First-principles data

| formula | symmetry | method | result |
|---|---|---|---|
| BaCuErS3 | Cmcm | r²SCAN | density 5.65 g/cm³; energy above competing phases -71 meV/atom |
| Dy3Ru4U2 | I4/mmm | r²SCAN | density 12.94 g/cm³; energy above competing phases 87 meV/atom; states at Fermi level 0.79 per eV per atom |